First-principles data

1. tetragonal AgAlSe₂(101) covered by cubic ThN(110): r²SCAN+rVV10 (remark: this method failed a lab check: work of separation) work of separation 1.54 J m⁻²
2. monoclinic Ba₂TiO₄(101̄) covered by cubic ZnS(110): r²SCAN+rVV10 work of separation 0.83 J m⁻², minimum distance across the interface d_min 1.93 Å, interface dipole potential step ΔV 1.55 eV
3. orthorhombic PbCl₂(001) covered by hexagonal AlB₂(0001): r²SCAN+rVV10 (remark: this method failed a lab check: work of separation) work of separation 0.31 J m⁻²
4. orthorhombic AlGaN₂(010) [wurtzite (10-10)] covered by cubic LaZn(111): r²SCAN+rVV10 (remark: this method failed a lab check: work of separation) work of separation 2.41 J m⁻²
5. tetragonal SrO₂(001) covered by cubic K₂Se(110): r²SCAN+rVV10 work of separation 0.35 J m⁻², minimum distance across the interface d_min 2.63 Å, interface dipole potential step ΔV -0.11 eV
6. cubic ZrO₂(111) covered by SnSe(100) [Pnma]: r²SCAN+rVV10 work of separation 0.43 J m⁻², minimum distance across the interface d_min 2.82 Å, interface dipole potential step ΔV -0.16 eV
7. orthorhombic Sr₃As₄(010) covered by wurtzite-stannite Cu₂HgSiS₄(010): r²SCAN+rVV10 work of separation 0.63 J m⁻², minimum distance across the interface d_min 2.40 Å, interface dipole potential step ΔV 1.53 eV
8. orthorhombic Zr₂Se(100) covered by rhombohedral NiS(112̄0): r²SCAN+rVV10 work of separation 2.15 J m⁻², minimum distance across the interface d_min 2.41 Å, contact potential 1.71 eV
9. Aem2 Ta3S2(010) on C2/m TaSb2(20-1): r²SCAN+rVV10 work of separation 0.37 J m⁻², minimum distance across the interface d_min 2.84 Å, contact potential 0.07 eV
10. P3121 GaAsO4(0001) on P-3m1 Nd2O3(0001): r²SCAN+rVV10 work of separation 1.76 J m⁻², minimum distance across the interface d_min 1.81 Å, interface dipole potential step ΔV 1.33 eV
11. rhombohedral GaBO₃(101̄4) covered by cubic CsPbF₃(110): r²SCAN+rVV10 work of separation 0.94 J m⁻², minimum distance across the interface d_min 1.91 Å, interface dipole potential step ΔV -1.99 eV
12. orthorhombic InI(001) covered by hexagonal GdInO₃(101̄0): r²SCAN+rVV10 work of separation 0.79 J m⁻², minimum distance across the interface d_min 2.14 Å, interface dipole potential step ΔV -1.51 eV
13. tetragonal AlInP₂(100) [zincblende (110)] covered by tetragonal AgInS₂(110), coincidence cell 3: r²SCAN+rVV10 work of separation 0.87 J m⁻², closest atomic contact across the interface 2.15 Å, interfacial dipole shift 0.15 eV
14. Ama2 Sr2SnS4(100) on Fm-3m LiCl(100): r²SCAN+rVV10 work of separation 0.34 J m⁻², minimum distance across the interface d_min 2.44 Å, interface dipole potential step ΔV -0.43 eV
15. Imma Ca3GeO(121) on P-4m2 AlGaAs2(100) [zincblende (110)]: r²SCAN+rVV10 work of separation 1.15 J m⁻², minimum distance across the interface d_min 2.51 Å, interface dipole potential step ΔV -1.86 eV
16. cubic CdS(110) covered by δ-TaNi₃(010): r²SCAN+rVV10 (remark: this method failed a lab check: work of separation) work of separation 2.25 J m⁻²